Simulation summary

La2Ir3CuTl4 in P-4m2 was studied in DFT-LDA (remark: doubtful: it includes the strain energy of another functional's geometry), where its ΔHf equals -0.07 eV/atom.
K4Cu2AsSb in Amm2 was studied in DFT-LDA, where its theoretical direct band gap equals 1.041 eV.
TiCoPtAl in F-43m was studied in DFT (PBEsol), where its cell volume per atom equals 13.6 Å^3/atom.
Pb3Zn2SeTe4 in R3m was studied in DFT (PBEsol), where its cell volume per atom equals 27.8 Å^3/atom.